Computed values

Crystal  Symmetry  Method  Calculated least direct gap [eV]
Ba2Bi2O2Se3  C2/m  HSE  1.93